First-principles data

CaPd3Te [P2_1/m] by DFT (r2SCAN) -> Fermi-level DOS including spin-orbit effects 0.43 per eV per atom
Y4AgZn3 [R-3m] by DFT (r2SCAN) -> average atomic basin volume of yttrium from Bader analysis 17.5 Å3, average atomic basin volume of silver from Bader analysis 30.6 Å3, average atomic basin volume of zinc from Bader analysis 27.7 Å3
Ag6OsF12 [R-3] by DFT (r2SCAN) -> distance to the convex hull 28 meV/atom, cohesion energy 3.34 eV/atom, volumetric mass density 5.98 g/cm³, SOC-corrected formation energy -1.456 eV/atom
Sc2W2C3 [C2/m] by DFT (r2SCAN) -> lightness (L*) 74, CIELAB a* -2, yellowness (b*) 3, chroma C* 4
ScZr14Ta [Amm2] by DFT (r2SCAN) -> average atomic basin volume of scandium from Bader analysis 13.5 Å3, average atomic basin volume of zirconium from Bader analysis 23.1 Å3, average atomic basin volume of tantalum from Bader analysis 33.1 Å3
Sr3YS4 [Cmmm] by r2SCAN+rVV10 -> occupation n_4d per Y atom 2.0, occupation n_3p per S atom 5.2, barycentre of the filled part of the S 3p band referenced to the Fermi energy -4.58 eV
Sc2Au4ZnIn [R-3m] by DFT (r2SCAN) -> lightness (L*) 78, CIELAB a* 4, yellowness (b*) 10, chroma C* 11
Rb4LiCd3F12 [Im-3m] by DFT (r2SCAN) -> EFG tensor eigenvalue V_zz for Rb -2.67 ×10²¹ V/m², (V_xx − V_yy)/V_zz at the Rb site 0.00, magnitude of the Rb quadrupole coupling constant 8.62 MHz, max. NQR freq. (Rb) 4.31 MHz, EFG tensor eigenvalue V_zz for Li 0.00 ×10²¹ V/m², EFG tensor eigenvalue V_zz for Cd -1.37 ×10²¹ V/m²